DFT results

At the HSE06-D3//r²SCAN+rVV10 level, MeOH adsorbed on a free monolayer of MoSe2 (molecular adsorption, coverage 0.66 nm⁻²) (remark: not checked against measurements) shows an adsorption energy (negative if bound) of -0.28 eV.

According to r²SCAN+rVV10//rev-vdW-DF2, AlH3(N(CH3)3)(ads) on Ru(0001) at a preadsorbed O coverage of 9.8 nm⁻² (surface cell area 1.02 nm²) (remark: the same calculation in rev-vdW-DF2 missed its lab check on clean surfaces; it may split as it lands) has an adsorption energy E_ads (negative = bound) of -4.30 eV and an E_ads − E_ads(clean surface), positive if weaker of 0.46 eV.

According to rev-vdW-DF2//r²SCAN+rVV10, CF2 adsorbed on bare zinc-blende ZnS(110) (coverage 0.82 per nm², intact) (remark: the same calculation in r2SCAN+rVV10 missed its lab check; a bond of the surface opens) has an adsorption energy (negative if bound) of -0.90 eV.

At the optB88-vdW//rev-vdW-DF2 level, Al(iPr-amd)(CH3)2 adsorbed on Al/Cu-terminated θ-CuAl2(101) (iPr-amd: N,N'-diisopropylacetamidinate) (remark: the same calculation in rev-vdW-DF2 missed its lab check) shows an adsorption energy E_ads (negative = bound) of -1.15 eV and an energy of formation from Al(s), CH4(g), NH3(g) and H2(g) of 5.21 eV.

At the rev-vdW-DF2 level, SiI4 adsorbed on clean cubic TaN(100) (distorted) (molecular adsorption, coverage 0.65 nm⁻²) (remark: the same calculation in r2SCAN+rVV10 missed its lab check; partly dissociated, with a bond stretched by over 18%; the thin slab distorts; the surface is metastable, as it has a lower form; at best metastable, as a reacted form is lower in r2SCAN+rVV10) shows an adsorption energy (negative if bound) of -4.62 eV.

According to RPBE-D3//r²SCAN+rVV10, adsorbed NF3 on Si(110):H with every surface Si site bearing one H (molecular adsorption, coverage 0.80 nm⁻²) (remark: not checked against measurements; at best metastable, as a reacted form is lower in r2SCAN+rVV10) has an adsorption energy (negative if bound) of -0.08 eV.

According to r²SCAN+rVV10//rev-vdW-DF2, Rh(acac)(cod) adsorbed on Rh(111) precovered with 11.4 Al per nm² (1.57 nm² cell, acac: acetylacetonate, cod: 1,5-cyclooctadiene) (remark: the same calculation in rev-vdW-DF2 missed its lab check on clean surfaces; a bond is so stretched that an adsorbate may be little more than its pieces; the layer has a lower arrangement that the search missed; the search may have missed a lower arrangement of the layer; the slab's lower magnetic state isn't used) has an adsorption energy E_ads (negative = bound) of -4.54 eV.

At the optB88-vdW//rev-vdW-DF2 level, I2 adsorbed on Si-terminated RhSi(011) (MnP type, axes b < a < c) carrying 17.7 preadsorbed F per nm² (surface cell area 1.58 nm²) (remark: the same calculation in rev-vdW-DF2 missed its lab check on clean surfaces; the surface itself rearranges; an adsorbed state may be short-lived; only a state on top of the layer, and a chemisorbed one may have been missed; the layer has a lower arrangement that the search missed; may include a further rebuilding of the surface) shows an adsorption energy E_ads (negative = bound) of -0.51 eV.

At the rev-vdW-DF2//r²SCAN+rVV10 level, NH2 adsorbed on a bare GaP(110) slab (molecular adsorption, coverage 0.80 nm⁻²) (remark: the same calculation in r2SCAN+rVV10 missed its lab check) shows an adsorption energy (negative if bound) of -1.84 eV.

At the optB88-vdW//rev-vdW-DF2 level, a CH3CHNCH3 surface species on NiSi(010) with Ni and Si in the outermost layer (axis lengths b < a < c) (remark: the same calculation in rev-vdW-DF2 missed its lab check) shows an adsorption energy E_ads (negative = bound) of -2.23 eV and a formation energy taking CH4(g), NH3(g) and H2(g) as reference states of 1.18 eV.

According to optB88-vdW//rev-vdW-DF2, Al(CH3CH(CH2)CH3)2(CH3) adsorbed on Al-terminated D023-ZrAl3(110) (remark: the same calculation in rev-vdW-DF2 missed its lab check; some starts fell apart, so it may be short-lived) has an adsorption energy E_ads (negative = bound) of -1.46 eV and an energy of formation from Al(s), CH4(g) and H2(g) of 4.22 eV.

At the RPBE-D3//r²SCAN+rVV10 level, SiH3(NiPr2) on the bare In2O3(111) surface, bixbyite structure (molecular adsorption, coverage 0.56 nm⁻²) (remark: not checked against measurements; at best metastable, as a reacted form is lower in r2SCAN+rVV10) shows an adsorption energy (negative if bound) of -0.69 eV.

According to r²SCAN+rVV10//rev-vdW-DF2, Si2H6 adsorbed on Si-terminated PtSi(011) (axes b < a < c) precovered with 3.8 CH2CHCH2 per nm² (1.58 nm² cell) (remark: the same calculation in rev-vdW-DF2 missed its lab check on clean surfaces) has an adsorption energy E_ads (negative = bound) of -0.38 eV and an E_ads − E_ads(clean surface), positive if weaker of -0.01 eV.

According to RPBE//rev-vdW-DF2, atomic Cl adsorbed on Si-terminated NbSi2(10-12) precovered with 3.9 SiCl per nm² (1.53 nm² cell) (remark: the same calculation in rev-vdW-DF2 missed its lab check on clean surfaces) has an adsorption energy E_ads (negative = bound) of -2.77 eV and an E_ads − E_ads(clean surface), positive if weaker of 0.46 eV.

According to RPBE-D3//r²SCAN+rVV10, SiH2(NEt2)2 adsorbed on a free monolayer of WSe2 (molecular adsorption, coverage 0.66 nm⁻²) (remark: not checked against measurements) has an adsorption energy (negative if bound) of -0.78 eV.

At the rev-vdW-DF2//r²SCAN+rVV10 level, HBr adsorbed on hydroxylated α-Al2O3(0001), with 5.1 terminal OH and 5.1 bridging OH per nm² (coverage 0.73 per nm², intact) (remark: not checked against measurements; at best metastable, as a reacted form is lower in r2SCAN+rVV10) shows an adsorption energy (negative if bound) of -0.24 eV.

According to ωB97M-V//r²SCAN+rVV10, HNMe2 adsorbed on AlN(0001), with OH on three in four of the top Al atoms and H2O on the rest (molecular adsorption, coverage 1.00 nm⁻²) (remark: not checked against measurements; the slab has an unscreened polarization field; the surface is metastable, as it has a lower form; at best metastable, as a reacted form is lower in r2SCAN+rVV10) has an adsorption energy (negative if bound) of -0.57 eV.

According to rev-vdW-DF2, atomic I coadsorbed with 7.8 preadsorbed Cl atoms per nm² on Ir(111) (surface cell area 1.03 nm²) (remark: this method missed its lab check on clean surfaces; the layer rearranges into a higher form than its reference, and a lower one may exist; the search may have missed a lower arrangement of the layer) has an adsorption energy E_ads (negative = bound) of -2.12 eV and an E_ads − E_ads(clean surface), positive if weaker of 1.01 eV.

At the ωB97M-V//r²SCAN+rVV10 level, SiF4 adsorbed on α-cristobalite SiO2(101) with 4.9 F per nm² (coverage 0.61 per nm², intact) (remark: not checked against measurements) shows an adsorption energy (negative if bound) of -0.29 eV.

According to optB88-vdW//rev-vdW-DF2, Al(CH3)3 adsorbed on the mixed aluminum/iridium-terminated (110) face of IrAl already covered with 9.8 fluorine atoms per square nanometer (surface cell area 1.02 nm²) (remark: the same calculation in rev-vdW-DF2 missed its lab check on clean surfaces; the surface itself rearranges; the layer rearranges into a higher form than its reference, and a lower one may exist; an adsorbed state may be short-lived; it may split as it lands; the layer has a lower arrangement that the search missed; the search may have missed a lower arrangement of the layer; may include a further rebuilding of the surface) has an adsorption energy E_ads (negative = bound) of -2.39 eV.

According to HSE06-D3//r²SCAN+rVV10, SiH3(NiPr2) on the GaN(0001) surface with 3/4 ML NH2 and 1/4 ML NH3 on the top Ga atoms (molecular adsorption, coverage 0.95 nm⁻²) (remark: not checked against measurements; the slab has an unscreened polarization field) has an adsorption energy (negative if bound) of -0.56 eV.

According to rev-vdW-DF2, BH2I adsorbed on Mo(111) (remark: this method missed its lab check; some starts fell apart, so it may be short-lived) has an adsorption energy E_ads (negative = bound) of -0.64 eV and a formation energy taking BH3(g), HI(g) and H2(g) as reference states of -1.35 eV.

At the r²SCAN+rVV10 level, RuO4 adsorbed on Si0.5Ge0.5(100), with OH on each dimer's Si and H on its Ge, on alternate sides of the row (coverage 0.82 per nm², intact) (remark: not checked against measurements; one random arrangement of the alloy; at best metastable, as a reacted form is lower in r2SCAN+rVV10; a bond of the surface opens) shows an adsorption energy (negative if bound) of -2.47 eV.

At the RPBE//rev-vdW-DF2 level, CoCp(CO)2 adsorbed on Co/Si-terminated CoSi(100) precovered with 2.6 N(CH3)2 per nm² (surface cell area 1.56 nm²) (remark: the same calculation in rev-vdW-DF2 missed its lab check on clean surfaces; an adsorbed state may be short-lived) shows an adsorption energy E_ads (negative = bound) of 0.12 eV and an E_ads − E_ads(clean surface), positive if weaker of 0.90 eV.